Simulation summary

With G0W0 from r2SCAN, we obtain for Sr2Ir2Ge [#15] an inelastic lifetime τ of 2 eV electrons in the G0W0 approximation of 6.5 fs, a G0W0 electron inelastic mean free path at 2 eV of 1.6 nm, a G0W0 electron inelastic mean free path at 5 eV of 0.7 nm, a G0W0 hole lifetime at 2 eV of 6.1 fs and a G0W0 hole inelastic mean free path at 2 eV of 0.9 nm.
With G0W0 from r2SCAN, we obtain for LuCu4In [#216] an inelastic lifetime τ of 2 eV electrons in the G0W0 approximation of 19.2 fs, a G0W0 electron inelastic mean free path at 2 eV of 7.2 nm, a G0W0 electron inelastic mean free path at 5 eV of 1.78 nm, a G0W0 hole lifetime at 2 eV of 22.1 fs and a G0W0 hole inelastic mean free path at 2 eV of 4.4 nm.
Calculations on Zr4Ir2N [Fd-3m] with G0W0 from r2SCAN yield an inelastic lifetime τ of 2 eV electrons in the G0W0 approximation of 5.2 fs, a G0W0 electron inelastic mean free path at 2 eV of 2.0 nm, a G0W0 electron inelastic mean free path at 5 eV of 0.3 nm, a G0W0 hole lifetime at 2 eV of 6.5 fs and a G0W0 hole inelastic mean free path at 2 eV of 1.3 nm.
With G0W0 from r2SCAN, we obtain for Li6MgPb2 [#164] an inelastic lifetime τ of 2 eV electrons in the G0W0 approximation of 7.2 fs, a G0W0 electron inelastic mean free path at 2 eV of 4.1 nm, a G0W0 electron inelastic mean free path at 5 eV of 1.6 nm, a G0W0 hole lifetime at 2 eV of 4.7 fs and a G0W0 hole inelastic mean free path at 2 eV of 2.6 nm.
With G0W0 from r2SCAN, we obtain for MgNi5Be4 [#123] an inelastic lifetime τ of 2 eV electrons in the G0W0 approximation of 6.6 fs, a G0W0 electron inelastic mean free path at 2 eV of 6.2 nm, a G0W0 electron inelastic mean free path at 5 eV of 1.2 nm, a G0W0 hole lifetime at 2 eV of 5.7 fs and a G0W0 hole inelastic mean free path at 2 eV of 0.78 nm.
With G0W0 from r2SCAN, we obtain for NiIr3 [I4/mmm] an inelastic lifetime τ of 2 eV electrons in the G0W0 approximation of 4.1 fs, a G0W0 electron inelastic mean free path at 2 eV of 3.3 nm, a G0W0 electron inelastic mean free path at 5 eV of 1.9 nm, a G0W0 hole lifetime at 2 eV of 2.8 fs and a G0W0 hole inelastic mean free path at 2 eV of 1.1 nm.
Calculations on Pd4Si [#65] with G0W0 from r2SCAN yield an inelastic lifetime τ of 2 eV electrons in the G0W0 approximation of 10.1 fs, a G0W0 electron inelastic mean free path at 2 eV of 8.0 nm, a G0W0 electron inelastic mean free path at 5 eV of 2.37 nm, a G0W0 hole lifetime at 2 eV of 4.3 fs and a G0W0 hole inelastic mean free path at 2 eV of 1.1 nm.
With G0W0 from r2SCAN, we obtain for CdBi2 [#58] an inelastic lifetime τ of 2 eV electrons in the G0W0 approximation of 9.1 fs, a G0W0 electron inelastic mean free path at 2 eV of 7.1 nm, a G0W0 electron inelastic mean free path at 5 eV of 1.7 nm, a G0W0 hole lifetime at 2 eV of 6.5 fs and a G0W0 hole inelastic mean free path at 2 eV of 4.6 nm.
With G0W0 from r2SCAN, we obtain for NaCl-type yttrium arsenide an inelastic lifetime τ of 2 eV electrons in the G0W0 approximation of 11.4 fs, a G0W0 electron inelastic mean free path at 2 eV of 10.0 nm, a G0W0 electron inelastic mean free path at 5 eV of 2.3 nm, a G0W0 hole lifetime at 2 eV of 10.4 fs and a G0W0 hole inelastic mean free path at 2 eV of 3.3 nm.
Calculations on Rh3ZnAl2 [#123] with G0W0 from r2SCAN yield an inelastic lifetime τ of 2 eV electrons in the G0W0 approximation of 9.9 fs, a G0W0 electron inelastic mean free path at 2 eV of 8.6 nm, a G0W0 electron inelastic mean free path at 5 eV of 2.1 nm, a G0W0 hole lifetime at 2 eV of 10.2 fs and a G0W0 hole inelastic mean free path at 2 eV of 3.09 nm.
With G0W0 from r2SCAN, we obtain for Sr2Zn3Ge [#8] (start: r²SCAN) an inelastic lifetime τ of 2 eV electrons in the G0W0 approximation of 5.4 fs, a G0W0 electron inelastic mean free path at 2 eV of 2.3 nm, a G0W0 hole lifetime at 2 eV of 3.7 fs, a G0W0 hole inelastic mean free path at 2 eV of 1.6 nm and a G0W0 electron inelastic mean free path at 5 eV of 0.9 nm.
Calculations on C54 titanium disilicide with G0W0 from r2SCAN yield an inelastic lifetime τ of 2 eV electrons in the G0W0 approximation of 11.0 fs, a G0W0 electron inelastic mean free path at 2 eV of 4.1 nm, a G0W0 electron inelastic mean free path at 5 eV of 1.0 nm, a G0W0 hole lifetime at 2 eV of 7.7 fs and a G0W0 hole inelastic mean free path at 2 eV of 3.99 nm.
With G0W0 from r2SCAN, we obtain for Li3Cu4Al2 [#164] an inelastic lifetime τ of 2 eV electrons in the G0W0 approximation of 9.5 fs, a G0W0 electron inelastic mean free path at 2 eV of 10.0 nm, a G0W0 electron inelastic mean free path at 5 eV of 2.28 nm, a G0W0 hole lifetime at 2 eV of 10.1 fs and a G0W0 hole inelastic mean free path at 2 eV of 4.0 nm.
Calculations on Sc2RhCu [#51] with G0W0 from r2SCAN yield an inelastic lifetime τ of 2 eV electrons in the G0W0 approximation of 6.1 fs, a G0W0 electron inelastic mean free path at 2 eV of 1.4 nm, a G0W0 electron inelastic mean free path at 5 eV of 0.4 nm, a G0W0 hole lifetime at 2 eV of 8.8 fs and a G0W0 hole inelastic mean free path at 2 eV of 2.6 nm.
Calculations on cobalt(II) telluride [#194] with G0W0 from r2SCAN yield an inelastic lifetime τ of 2 eV electrons in the G0W0 approximation of 3.3 fs, a G0W0 electron inelastic mean free path at 2 eV of 1.2 nm, a G0W0 electron inelastic mean free path at 5 eV of 2.0 nm, a G0W0 hole lifetime at 2 eV of 3.2 fs and a G0W0 hole inelastic mean free path at 2 eV of 0.47 nm.
With G0W0 from r2SCAN, we obtain for YHf3N4 [Cmmm] (start: r²SCAN) an inelastic lifetime τ of 2 eV electrons in the G0W0 approximation of 6.8 fs, a G0W0 electron inelastic mean free path at 2 eV of 5.5 nm, a G0W0 hole lifetime at 2 eV of 6.1 fs, a G0W0 hole inelastic mean free path at 2 eV of 5.4 nm and a G0W0 electron inelastic mean free path at 5 eV of 1.2 nm.
Calculations on ScHf [#187] with G0W0 from r2SCAN yield an inelastic lifetime τ of 2 eV electrons in the G0W0 approximation of 4.1 fs, a G0W0 electron inelastic mean free path at 2 eV of 1.1 nm, a G0W0 electron inelastic mean free path at 5 eV of 0.3 nm, a G0W0 hole lifetime at 2 eV of 1.9 fs and a G0W0 hole inelastic mean free path at 2 eV of 0.9 nm.
With G0W0 from r2SCAN, we obtain for TaNi7 [#139] an inelastic lifetime τ of 2 eV electrons in the G0W0 approximation of 6.2 fs, a G0W0 electron inelastic mean free path at 2 eV of 2.0 nm, a G0W0 electron inelastic mean free path at 5 eV of 1.1 nm, a G0W0 hole lifetime at 2 eV of 2.2 fs and a G0W0 hole inelastic mean free path at 2 eV of 0.4 nm.
Calculations on PdPb2 [#140] with G0W0 from r2SCAN yield an inelastic lifetime τ of 2 eV electrons in the G0W0 approximation of 13.1 fs, a G0W0 electron inelastic mean free path at 2 eV of 12.6 nm, a G0W0 electron inelastic mean free path at 5 eV of 1.9 nm, a G0W0 hole lifetime at 2 eV of 10.6 fs and a G0W0 hole inelastic mean free path at 2 eV of 3.0 nm.
With G0W0 from r2SCAN, we obtain for Co2Al3 [P-3m1] an inelastic lifetime τ of 2 eV electrons in the G0W0 approximation of 4.0 fs, a G0W0 electron inelastic mean free path at 2 eV of 3.03 nm, a G0W0 electron inelastic mean free path at 5 eV of 2.0 nm, a G0W0 hole lifetime at 2 eV of 1.8 fs and a G0W0 hole inelastic mean free path at 2 eV of 0.3 nm.
Calculations on Zr4NbC5 [#139] with G0W0 from r2SCAN yield an inelastic lifetime τ of 2 eV electrons in the G0W0 approximation of 9.6 fs, a G0W0 electron inelastic mean free path at 2 eV of 5.9 nm, a G0W0 electron inelastic mean free path at 5 eV of 1.2 nm, a G0W0 hole lifetime at 2 eV of 15.2 fs and a G0W0 hole inelastic mean free path at 2 eV of 8.8 nm.
With G0W0 from r2SCAN, we obtain for ScMo [#129] an inelastic lifetime τ of 2 eV electrons in the G0W0 approximation of 5.5 fs, a G0W0 electron inelastic mean free path at 2 eV of 1.5 nm, a G0W0 electron inelastic mean free path at 5 eV of 0.4 nm, a G0W0 hole lifetime at 2 eV of 3.9 fs and a G0W0 hole inelastic mean free path at 2 eV of 0.9 nm.
Calculations on V2MoRe [#225] with G0W0 from r2SCAN yield an inelastic lifetime τ of 2 eV electrons in the G0W0 approximation of 13.7 fs, a G0W0 electron inelastic mean free path at 2 eV of 5.5 nm, a G0W0 electron inelastic mean free path at 5 eV of 1.3 nm, a G0W0 hole lifetime at 2 eV of 8.6 fs and a G0W0 hole inelastic mean free path at 2 eV of 3.5 nm.
With G0W0 from r2SCAN, we obtain for Sc3As2Se [Immm] an inelastic lifetime τ of 2 eV electrons in the G0W0 approximation of 3.8 fs, a G0W0 electron inelastic mean free path at 2 eV of 0.8 nm, a G0W0 electron inelastic mean free path at 5 eV of 0.7 nm, a G0W0 hole lifetime at 2 eV of 16.4 fs and a G0W0 hole inelastic mean free path at 2 eV of 6.7 nm.
With G0W0 from r2SCAN, we obtain for NiAs-type scandium monotelluride an inelastic lifetime τ of 2 eV electrons in the G0W0 approximation of 1.52 fs, a G0W0 electron inelastic mean free path at 2 eV of 0.4 nm, a G0W0 electron inelastic mean free path at 5 eV of 0.6 nm, a G0W0 hole lifetime at 2 eV of 15.9 fs and a G0W0 hole inelastic mean free path at 2 eV of 7.2 nm.
With G0W0 from r2SCAN, we obtain for Ni2CoSe4 [#8] an inelastic lifetime τ of 2 eV electrons in the G0W0 approximation of 2.8 fs, a G0W0 electron inelastic mean free path at 2 eV of 0.7 nm, a G0W0 electron inelastic mean free path at 5 eV of 2.1 nm, a G0W0 hole lifetime at 2 eV of 3.7 fs and a G0W0 hole inelastic mean free path at 2 eV of 0.33 nm.
Calculations on Mg3TcN4 [Pmn21] with G0W0 from r2SCAN yield an inelastic lifetime τ of 2 eV electrons in the G0W0 approximation of 1.2 fs, a G0W0 electron inelastic mean free path at 2 eV of 0.2 nm and a G0W0 electron inelastic mean free path at 5 eV of 0.47 nm.
Calculations on Co2SbTe2 [P63/mmc] with G0W0 from r2SCAN yield an inelastic lifetime τ of 2 eV electrons in the G0W0 approximation of 5.0 fs, a G0W0 electron inelastic mean free path at 2 eV of 2.3 nm, a G0W0 electron inelastic mean free path at 5 eV of 2.2 nm, a G0W0 hole lifetime at 2 eV of 2.6 fs and a G0W0 hole inelastic mean free path at 2 eV of 0.5 nm.
With G0W0 from r2SCAN, we obtain for Ti2MoIr [#225] an inelastic lifetime τ of 2 eV electrons in the G0W0 approximation of 13.9 fs, a G0W0 electron inelastic mean free path at 2 eV of 3.9 nm, a G0W0 electron inelastic mean free path at 5 eV of 1.0 nm, a G0W0 hole lifetime at 2 eV of 4.0 fs and a G0W0 hole inelastic mean free path at 2 eV of 1.84 nm.
With G0W0 from r2SCAN, we obtain for VIrBe4 [#186] (start: r²SCAN) an inelastic lifetime τ of 2 eV electrons in the G0W0 approximation of 2.21 fs, a G0W0 electron inelastic mean free path at 2 eV of 0.7 nm, a G0W0 hole lifetime at 2 eV of 8.4 fs, a G0W0 hole inelastic mean free path at 2 eV of 1.9 nm and a G0W0 electron inelastic mean free path at 5 eV of 0.6 nm.
Calculations on Sc2Rh3Zn [#164] with G0W0 from r2SCAN yield an inelastic lifetime τ of 2 eV electrons in the G0W0 approximation of 15.4 fs, a G0W0 electron inelastic mean free path at 2 eV of 4.7 nm, a G0W0 electron inelastic mean free path at 5 eV of 1.1 nm, a G0W0 hole lifetime at 2 eV of 8.5 fs and a G0W0 hole inelastic mean free path at 2 eV of 1.85 nm.
Calculations on Sc2TaCo3 [Cmmm] (start: r²SCAN) with G0W0 from r2SCAN yield an inelastic lifetime τ of 2 eV electrons in the G0W0 approximation of 5.8 fs, a G0W0 electron inelastic mean free path at 2 eV of 1.5 nm, a G0W0 hole lifetime at 2 eV of 3.2 fs, a G0W0 hole inelastic mean free path at 2 eV of 0.4 nm and a G0W0 electron inelastic mean free path at 5 eV of 0.5 nm.